aqueous-phase conversion of [Ga(H2O)6]³⁺ to [GaCl(H2O)5]²⁺ by coordination of Cl⁻ and loss of H2O by ωB97M-V/SMD//B3LYP-D4 with 12 explicit outer waters (remark: this method missed its lab check; the method's mean absolute error on like measurements is 1.8 log units) => log10 of the binding constant at 25 °C -3.6, standard Gibbs energy of reaction at 25 °C 20.3 kJ/mol
gas-phase dissociation BMe2Et → BMeEt + CH3 by PBE0-D3(BJ)//ωB97X-D3(BJ) (remark: not checked against measurements) => bond dissociation energy at 0 K 4.27 eV
zinc monoxide (ZnO), complex formed by copper replacing zinc and interstitial hydrogen, defect charge of 0 by DFT (r2SCAN) (remark: such values missed their lab check) => initial-state O 1s binding-energy shift from the perfect crystal (one atom 1.9 Å from the defect's centre) 1.17 eV, initial-state O 1s binding-energy shift from the perfect crystal (one atom 2.2 Å from the defect's centre, the lower in value of 2 sorts there) -0.44 eV, initial-state O 1s binding-energy shift from the perfect crystal (mean over 2 atoms 2.2 Å from the defect's centre, the higher in value of 2 sorts there) 0.03 eV, initial-state O 1s binding-energy shift from the perfect crystal (one atom 3.0 Å from the defect's centre) 0.11 eV, initial-state O 1s binding-energy shift from the perfect crystal (one atom 3.7 Å from the defect's centre) 0.11 eV, initial-state O 1s binding-energy shift from the perfect crystal (one atom 4.0 Å from the defect's centre) 0.03 eV
amorphous In-Ga-Zn-O (In:Ga:Zn = 2:1:2), O atom (of a hydroxyl; neighbours Ga at 1.88 Å (which has 4 O), Zn at 2.03 Å (4 O), Zn at 2.14 Å (6 O); H at 1.020 Å; 1.02 Å from the defect) at interstitial H (charge +1; as a hydroxyl; nearest metals Ga at 2.3 Å, Ga at 2.3 Å, Zn at 2.7 Å, In at 2.8 Å and Zn at 3.0 Å), convolved with a 1 eV broadening function, energies calibrated on the observed peak of ZnO by r2SCAN with half a core hole (remark: such values missed their lab check; a learned potential made the glass) => onset of the O K-edge absorption (where the cross-section reaches 0.25 Mb) 534.80 eV, centroid of the O K-edge absorption (over 528 to 548 eV) 540.54 eV, peak energy of the O K-edge absorption (1st of 4 peaks) 536.8 eV, peak energy of the O K-edge absorption (2nd of 4 peaks) 540.6 eV, peak energy of the O K-edge absorption (3rd of 4 peaks) 542.5 eV, peak energy of the O K-edge absorption (4th of 4 peaks) 546.6 eV
cubic titanium(III) nitride (TiN) (space group #225), uniaxial tension along [111] superimposed on a constant hydrostatic pressure of 8 GPa, other stress components relaxed, stress and strain relative to the hydrostatic state by DFT (r2SCAN) => transverse strain (perpendicular to the load and to [1-10], at 1% tensile strain) -0.3 %, transverse strain (perpendicular to the load and to [1-10], at 2.5% tensile strain) -0.6 %, transverse strain (perpendicular to the load and to [1-10], at 5% tensile strain) -1.2 %, transverse strain (perpendicular to the load and to [1-10], at 7.5% tensile strain) -1.7 %, transverse strain (perpendicular to the load and to [1-10], at 10% tensile strain) -2.2 %, transverse strain (perpendicular to the load and to [1-10], at 12.5% tensile strain) -2.6 %
elemental silicon (Si), boron substitutional, charge state -1, free-carrier scattering neglected, defect concentration 1 × 10²⁰ cm⁻³ by PBEsol (partly with r2SCAN force constants) + T-matrix and Boltzmann transport (remark: the same calculation in r2SCAN missed its lab check on dopants that give free carriers) => reduction of the lattice thermal conductivity at 300 K 19 %, added thermal resistivity at 300 K 1.8 m K/kW
the reaction Ta(HBr)(NH)Br3* → Ta(NH)Br3* + HBr* on N-terminated ε-TaN(10-11) by rev-vdW-DF2 => Ta-Br distance in the transition state (breaking bond) 3.64 Å, magnitude of the transition state's imaginary frequency (rigid slab) 28 cm-1, net Bader charge on the adsorbate in the transition state -1.10 e, zero-point correction to the forward barrier 0.02 eV
cubic tungsten mononitride (WN) (space group #221), fluorine diffusing interstitially, at the energy minimum F displaces one N atom and sits on its lattice site by DFT (r2SCAN) (remark: not checked against measurements; the lowest interstitial has a host atom off its site, which may take a high barrier to reach; in the undisturbed crystal it would dissolve less, bind to vacancies much more strongly and perhaps move faster; a lower path may have been missed; reaching this path from the most stable site may cost more) => migration barrier for diffusion in three dimensions (without zero-point energy) 4.68 eV, migration barrier for diffusion in three dimensions (with zero-point energy) 4.71 eV
BeO⁻ → O⁻ + Be (gas phase) by ωB97M-V//ωB97X-D3(BJ) (remark: not checked against measurements) => dissociation energy at 0 K 5.05 eV
gaseous Ni(EtCp), name: (ethylcyclopentadienyl)nickel by B2GP-PLYP-D3(BJ)//ωB97X-D3(BJ) (remark: not checked against measurements) => vertical electron affinity 0.64 eV
gas-phase reaction SiMe4 → SiMe3 + Me by PBE0-D3(BJ) => bond dissociation enthalpy at 298 K 372.7 kJ/mol, reaction entropy at 298 K and 1 bar 175 J/(mol K)
interstitial hydrogen in amorphous indium gallium oxide (In:Ga = 1:5), model 5 (180 atoms/cell) by HISS + transition-state theory with r2SCAN prefactors (remark: a learned potential made the glass; the activation energy is too high, to judge by measurements) => log10 of the defect's diffusivity in cm²/s (at 100 °C, Fermi level at the conduction band minimum, with trapping at charge -1) -20.1, log10 of the defect's diffusivity in cm²/s (at 200 °C, Fermi level at the conduction band minimum, with trapping at charge -1) -16.0, log10 of the defect's diffusivity in cm²/s (at 300 °C, Fermi level at the conduction band minimum, with trapping at charge -1) -13.3, log10 of the defect's diffusivity in cm²/s (at 400 °C, Fermi level at the conduction band minimum, with trapping at charge -1) -11.5
aqueous-phase conversion of [SiO(OH)3]⁻ to [SiO2(OH)2]²⁻ with release of H⁺ by ωB97M-V/SMD//B3LYP-D4 with 12 explicit outer waters plus a DLPNO-CCSD(T) correction found without them (remark: the same calculation in ωB97M-V/SMD missed its lab check; the method's mean absolute error on like measurements is 1.9 log units) => pKa at 25 °C 13.3
substitutional nitrogen impurity (N_O) in amorphous In-Ga-Zn-O of composition In:Ga:Zn = 2:1:1, at the oxygen site bound to gallium at 1.86 and 1.90 Å and to indium at 2.05 Å before defect formation by hybrid DFT (HSE06) (remark: a learned potential made the glass; not checked against measurements, and a related check on crystals missed; the RPA puts such levels lower in energy; one site in one model) => transition level below conduction band (+1/-1) 0.69 eV
a-Si3N4 surface bearing 4.3 NH2 groups and 4.3 NH groups per nm², reaction N-H* + MoO2Cl2 → N-MoO2Cl* + HCl at a full inhibitor layer of butanoic acid (bound by nPrCOOH + NH2* → C4H7O2* + NH3; 4.3 per nm²), 10 Pa gas pressure, 1.16 nm² cell by transition-state theory on HSE06-D3(BJ)//r2SCAN+rVV10 (remark: not checked against measurements; its edge-sharing tetrahedra may be unusually reactive; one patch of a glass that a learned potential made; the slab has a lower form; with estimated vibrations) => log10 of the net rate per site in s⁻¹, ignoring competing reactions (250 °C) -4.2, log10 of the net rate per site in s⁻¹, ignoring competing reactions (400 °C) -3.4, log10 of the net rate per site in s⁻¹, ignoring competing reactions (550 °C) -2.8
a-InGaZnO4 (cooling rate 270 K/ps), O atom (neighbours Ga at 1.87 Å (which has 4 O), In at 2.12 Å (4 O), In at 2.16 Å (5 O); 2.61 Å from the defect) at an O vacancy holding one H (charge +1; as H on metal; the missing O was bonded to 2 In, 1 Ga and 1 Zn; nearest metals Ga at 1.8 Å, In at 2.2 Å, In at 2.3 Å, Zn at 2.4 Å and In at 3.6 Å) by r2SCAN ΔSCF (remark: not checked against measurements; a learned potential made the glass; without the cell's charged background, about 0.2 eV higher per unit of positive charge) => core-level O 1s binding-energy shift (relative to its element's mean in the defect-free film) 0.58 eV
the gas-phase reaction Ge(NMe2)4 + HF → GeF(NMe2)3 + HNMe2 by PBE0-D3(BJ) => magnitude of the transition state's imaginary frequency 159 cm-1, F-H distance in the transition state (breaking bond) 1.416 Å, Ge-N distance in the transition state (breaking bond) 2.021 Å, N-H distance in the transition state (forming bond) 1.079 Å, Ge-F distance in the transition state (forming bond) 2.341 Å
a-In2O3, O atom (neighbours In at 2.07 Å (which has 4 O), In at 2.11 Å (5 O), In at 2.16 Å (6 O); 2.58 Å from the defect) at an O vacancy (charge 0; the missing O was bonded to 3 In; nearest metals In at 1.7 Å, In at 2.1 Å, In at 2.3 Å, In at 3.3 Å and In at 4.0 Å) by r2SCAN ΔSCF (remark: not checked against measurements; a learned potential made the glass; the structure isn't a minimum in HSE06; it may ionize in a larger cell) => core-level O 1s binding-energy shift (relative to its element's mean in the defect-free film) -0.15 eV
Al2O3/SiO2 on a (001)-oriented silicon substrate, O atom (bonded to 2 Si at 1.61 to 1.64 Å with an angle of 128°; 1.7 Å into the amorphous SiO2 from the Si/SiO2 interface at the channel's lower face) in a stack by PBEsol ΔSCF on HSE06 geometries (remark: atoms' shifts narrowly missed their lab check; one small model of the interface) => core-level O 1s binding-energy shift (relative to the mean line inside the amorphous SiO2 on the channel's upper face) -0.41 eV, initial-state part of the O 1s shift (relative to the mean line inside the amorphous SiO2 on the channel's upper face) -0.12 eV, final-state (screening) part of the O 1s shift (relative to the mean line inside the amorphous SiO2 on the channel's upper face) -0.29 eV
Ne–Cl pair (neutral atoms, isolated), lowest electronic state found, unrestricted calculation by scalar-relativistic r2SCAN => net number of unpaired spins (0.5 Å apart) 1, net number of unpaired spins (0.6 Å apart) 1, net number of unpaired spins (0.7 Å apart) 1, net number of unpaired spins (0.8 Å apart) 1, net number of unpaired spins (0.9 Å apart) 1, net number of unpaired spins (1 Å apart) 1
a free-standing (010) film of 2 cation layers cut from non-polar orthorhombic (Pbcn) HfO2, indexed on a 4.9 × 5.7 × 5.2 Å cell, bare by one-shot HSE06 on r2SCAN+rVV10 orbitals and geometries (remark: not checked against measurements) => surface energy (mean of both faces) 1.4 J/m², energy relative to the bulk monoclinic (P21/c) phase 1146.1 meV per cation, energy of the crystal that it was cut from relative to the bulk monoclinic (P21/c) phase 65.4 meV per cation
TiCl4 adsorbed on fluorinated anatase TiO2(001), with 4.7 terminal F per nm², coverage 0.78 per nm², intact by r2SCAN+rVV10 (remark: not checked against measurements; the real surface's reconstruction is left out) => adsorption energy (negative if bound) -1.37 eV
W(110) (clean surface), O atom (bonded to 3 W of the surface) of reacted acetic acid (split into C2H4O (on W) and O (on W)), adsorbate coverage of 0.88 per nm² by PBEsol ΔSCF on r2SCAN+rVV10 geometries (remark: its lab check passed, but had no case like this; other products may be lower) => core-level O 1s binding energy (from the Fermi level, calibrated to one measured line) 530.76 eV
gallium mononitride (GaN), interstitial titanium, charge +2, spin 1, about C3v symmetry, nucleus: Ga with 4 N at 1.90 to 2.03 Å and 1 Ti at 2.65 Å, 2.65 Å from the atom with the most spin, mean of 3 alike by DD-PBE0 on HSE06 geometries (remark: the sign means little, as η is near 1) => quadrupole coupling eQVzz/h of ⁶⁹Ga 27.9 MHz